Calculated properties

When MgYAlSi2 (P3m1) is calculated with r2SCAN, the density of states within about 0.2 eV of the Fermi energy is 0.145 states/eV per atom.